First-principles data

[ωB97M-V/SMD//B3LYP-D4 with no outer waters] aqueous half-reaction [SnCl(OH)3(H2O)2] + 2 H⁺ + 2 e⁻ ⇌ [SnCl(OH)(H2O)2] + 2 H2O (remark: this method missed its lab check; the method's mean absolute error on like measurements is 0.49 V): standard half-cell reduction potential versus SHE = 0.33 V
[HSE06 (relaxed in HSE06)] N_O defect in a-In-Ga-Zn-O with a cation ratio of In:Ga:Zn = 1:4:1 (remark: a learned potential made the glass; not checked against measurements, and a related check on crystals missed): SD of the (+1/-1) CTL over sites = 0.26 eV, SD of the (+1/0) CTL over sites = 0.38 eV, SD of the (0/-1) CTL over sites = 0.41 eV, standard deviation σ of the site-resolved (+1/-1) charge-state transition levels referenced to the valence-band maximum = 0.20 eV, standard deviation σ of the site-resolved (+1/0) charge-state transition levels referenced to the valence-band maximum = 0.35 eV, standard deviation σ of the site-resolved (0/-1) charge-state transition levels referenced to the valence-band maximum = 0.37 eV
[r2SCAN+rVV10] P21/c-phase ZrO2 doped with vanadium (12.5% of cation sites), charge-balanced by cation vacancies (3.12% of cation sites), stress-free, one quasi-random Zr27V4O64 cell: ⟨ε^S⟩, static relative permittivity = 21.6, lowest principal clamped static permittivity ε^S = 17.7, intermediate principal value of the clamped static dielectric tensor = 22.8, highest principal static relative permittivity at constant strain = 24.3
[r2SCAN] cubic calcium fluoride, H interstitial, charge -1 (remark: such values missed their lab check, which had only other elements): initial-state F 1s core-level binding-energy shift relative to the perfect crystal, averaged over 8 atoms 2.5 Å from the defect center = -0.54 eV, initial-state Ca 2p core-level binding-energy shift relative to the perfect crystal, averaged over 6 atoms 2.6 Å from the defect center = -0.45 eV, defect-induced change in the 1s binding energy of one fluorine atom 4.5 Å from the center of the defect (initial-state model, relative to the perfect crystal) = -0.53 eV, defect-induced change in the 2p binding energy of one calcium atom 4.7 Å from the center of the defect (initial-state model, relative to the perfect crystal) = -0.53 eV